Calculated properties

ωB97M-V//r2SCAN+rVV10 run on hydroxylated hexagonal La2O3(0001), with 10.0 OH per nm², reaction O-AlEt2* + H2O → O-AlEt(OH)* + C2H6 (co-reactant's ligand exchange; following O-H* + AlEt3 → O-AlEt2* + C2H6; the grafted Al is bonded to one O and one OH of the surface), 1.20 nm² cell (remark: not checked against measurements) finished: E_ads before reaction (negative = bound) = -0.73 eV, ΔE_rxn from the separated reactants to the separated products = -1.25 eV, E(separated products, best site found) − E(separated reactants) = -1.95 eV, reaction energy from separated reactants to adsorbed products, before desorption = -1.65 eV, desorption energy of the gas-phase product = 0.40 eV
optB88-vdW//rev-vdW-DF2 run on H-transfer step from adsorbed HCOO to the Pt(111) surface, HCOO* → CO2* + H* (remark: the same calculation in rev-vdW-DF2 missed its lab check) finished: reaction barrier measured from the adsorbed reactant = 1.09 eV
LAK on r2SCAN geometries run on amorphous indium-gallium oxide (2:1 In:Ga), In atom (bonded to 5 O at 2.06 to 2.22 Å), pristine structure from quench run 6 (remark: such values missed their lab check, which had only other elements; a learned potential made the glass; the sign means little, as η is near 1) finished: C_Q(¹¹⁵In) = -175 MHz
harmonic transition-state theory on r2SCAN+rVV10//rev-vdW-DF2 run on dissociation of adsorbed cyclo[CCHCHCHCH] into cyclo[CCCHCHCH]* and H* on Hf/N-terminated HfN(100) (remark: the same calculation in rev-vdW-DF2 missed its lab check on barriers) finished: log10(k1/s⁻¹), forward step, T = 200 °C = -3.9, log10(k1/s⁻¹), forward step, T = 300 °C = -1.0, log10(k1/s⁻¹), forward step, T = 400 °C = 1.0, log₁₀(k_−1/s⁻¹), reverse step, per site with θ = 1 for each reacting adsorbate, T = 300 °C = 2.3